| crystal | space group | case | method | remark | E$_{ads}$ per F atom (vs. ½ F$_{2}$, negative = exothermic, ZPE excluded) [eV] |
|---|---|---|---|---|---|
| molybdenum phosphide | P$\bar{6}$m2 | suspended (11$\bar{2}$0)-oriented film, 0.65 nm in thickness,, 4 atomic planes, ordered array of 5.6 F adatoms per nm² on the upper surface | RPBE on rescaled r²SCAN geometries | not checked against measurements | -3.80 |
| gold | Fm$\bar{3}$m | suspended (111)-oriented film, 0.71 nm in thickness,, 3 atomic planes, ordered array of 6.8 F adatoms per nm² on the upper surface | PBEsol on rescaled r²SCAN geometries | not checked against measurements | -1.61 |